Simulation summary

## Co(CH2CHCH2)(CO)3_ad on the CoSi(100) facet terminated by both Co and Si and already bearing N(CH3)2 at a surface density of 2.6 nm⁻², cell cross-section 1.56 nm^2
rev-vdW-DF2 results
remark: an adsorbed state may be short-lived
nearest-neighbour Co_ads–Si_surf distance: 2.42 Å
shortest adsorbate-surface Co-Co bond length: 2.65 Å
nearest-neighbour C_ads–Co_surf distance: 1.80 Å
nearest-neighbour C_ads–Si_surf distance: 2.05 Å
nearest-neighbour O_ads–Co_surf distance: 2.08 Å
longest Co–C bond in the adsorbed species: 2.16 Å